DFT results

## In2Te5(II) (space group C2/c)
r2SCAN+rVV10 results
Bader partial charge averaged over In sites: 0.81 e
Bader partial charge averaged over Te sites: -0.32 e

## Ca$_{2}$Ag$_{2}$Ge (space group C2/m, no. 12)
r²SCAN results
Bader partial charge averaged over Ca sites: 1.38 e
Bader partial charge averaged over Ag sites: -0.93 e
Bader partial charge averaged over Ge sites: -0.91 e

## SrCoGe$_{3}$ (space group Cmmm, no. 65)
r²SCAN results
Bader partial charge averaged over Sr sites: 1.34 e
Bader partial charge averaged over Co sites: -0.32 e
Bader partial charge averaged over Ge sites: -0.34 e

## RbCoSbF6 (space group P3)
r2SCAN+U results
Bader partial charge averaged over Rb sites: 0.93 e
Bader partial charge averaged over Co sites: 1.53 e
Bader partial charge averaged over Sb sites: 2.24 e
Bader partial charge averaged over F sites: -0.78 e

## BaMoO$_{3}$(SeO$_{3}$) (space group P2$_{1}$/c, no. 14)
r²SCAN results
Bader partial charge averaged over Ba sites: 1.71 e
Bader partial charge averaged over Mo sites: 2.77 e
Bader partial charge averaged over Se sites: 2.10 e
Bader partial charge averaged over O sites: -1.10 e

## CaLaMnNbO$_{6}$ (space group Pc, no. 7)
r2SCAN+U results
Bader partial charge averaged over Ca sites: 1.61 e
Bader partial charge averaged over La sites: 2.15 e
Bader partial charge averaged over Mn sites: 1.55 e
Bader partial charge averaged over Nb sites: 2.82 e
Bader partial charge averaged over O sites: -1.35 e

## Sc$_{4}$SiAsS$_{2}$ (space group P2/m, no. 10)
r²SCAN results
Bader partial charge averaged over Sc sites: 1.65 e
Bader partial charge averaged over Si sites: -1.85 e
Bader partial charge averaged over As sites: -1.73 e
Bader partial charge averaged over S sites: -1.50 e

## Sr2CuAuAl4 (space group Amm2)
r²SCAN results
Bader partial charge averaged over Sr sites: 1.33 e
Bader partial charge averaged over Cu sites: -2.27 e
Bader partial charge averaged over Au sites: -3.27 e
Bader partial charge averaged over Al sites: 0.72 e